DFT results

Mg$_{14}$MnVO$_{16}$ [#47] was studied in r2SCAN+U, where its modulus of the vanadium nuclear quadrupole coupling e²Qq/h equals 1.78 MHz and its highest-frequency V NQR line equals 0.357 MHz.
Sr$_{2}$NiIn$_{2}$Sn$_{4}$ [#139] was studied in r²SCAN, where its modulus of the indium nuclear quadrupole coupling e²Qq/h equals 90.5 MHz, its highest-frequency In NQR line equals 15.1 MHz, its electric field gradient V$_{zz}$ at Sn equals -4.96 ×10²¹ V/m² and its Sn-site field-gradient asymmetry parameter equals 0.52.
Within r²SCAN, SrNiPdAs$_{2}$ [#119] is found to have a modulus of the nickel nuclear quadrupole coupling e²Qq/h of 4.47 MHz, a highest-frequency Ni NQR line of 2.23 MHz, an electric field gradient V$_{zz}$ at As of 15.2 ×10²¹ V/m², an As-site field-gradient asymmetry parameter of 0.17, a modulus of the arsenic nuclear quadrupole coupling e²Qq/h of 114 MHz and a highest-frequency As NQR line of 57.3 MHz.
Cu$_{2}$ZnSiSe$_{2}$S$_{2}$ [#5] was studied in r²SCAN, where its modulus of the zinc nuclear quadrupole coupling e²Qq/h equals 8.63 MHz, its highest-frequency Zn NQR line equals 2.59 MHz, its electric field gradient V$_{zz}$ at Si equals 0.21 ×10²¹ V/m², its Si-site field-gradient asymmetry parameter equals 0.47, its electric field gradient V$_{zz}$ at Se equals 23.9 ×10²¹ V/m² and its Se-site field-gradient asymmetry parameter equals 0.41.
LaGaZrO$_{5}$ [#15] was studied in r²SCAN, where its modulus of the gallium nuclear quadrupole coupling e²Qq/h equals 13.9 MHz, its highest-frequency Ga NQR line equals 7.11 MHz, its electric field gradient V$_{zz}$ at Zr equals -9.94 ×10²¹ V/m², its Zr-site field-gradient asymmetry parameter equals 0.71, its modulus of the zirconium nuclear quadrupole coupling e²Qq/h equals 42.3 MHz and its highest-frequency Zr NQR line equals 11.7 MHz.
Within r²SCAN, CaGa2Sb2O7 [R32] is found to have a modulus of the gallium nuclear quadrupole coupling e²Qq/h of 0.189 MHz, a highest-frequency Ga NQR line of 0.094 MHz, an electric field gradient V$_{zz}$ at Sb of -34.3 ×10²¹ V/m², a Sb-site field-gradient asymmetry parameter of 0.00, a modulus of the antimony nuclear quadrupole coupling e²Qq/h of 451 MHz and a highest-frequency Sb NQR line of 135 MHz.
SrCaAu$_{4}$ [#191] was studied in r²SCAN, where its modulus of the calcium nuclear quadrupole coupling e²Qq/h equals 0.689 MHz and its highest-frequency Ca NQR line equals 0.148 MHz.
Sc2AlF9 [P-3m1] was studied in r²SCAN, where its modulus of the aluminum nuclear quadrupole coupling e²Qq/h equals 0.432 MHz and its highest-frequency Al NQR line equals 0.130 MHz.